Calculated properties

Task: estimate the r2SCAN+rVV10 result for one He atom on free-standing monolayer 1H-MoS2 with O in place of one S of the upper face (remark: r2SCAN+rVV10 missed its lab check on the few such cases measured).
Answer: E$_{TS}$ − E$_{sheet}$ − E$_{gas}$ for permeation 5.46 eV, physisorption energy on the upper side, negative if bound -0.019 eV and activation energy E$_{a}$ for passing through the sheet, starting from the upper-side physisorption well 5.48 eV

Q: What does HSE06-D3(BJ) on r2SCAN+rVV10 geometries give for a single HF molecule on suspended 1H-MoS$_{2}$ monolayer with two V_S, upper and lower face, at the nearest possible sites (remark: r2SCAN+rVV10 missed its lab check on the few such cases measured; one such state, which may not be the lowest)?
A: The energy change on dissociative chemisorption from the free gas is -1.58 eV.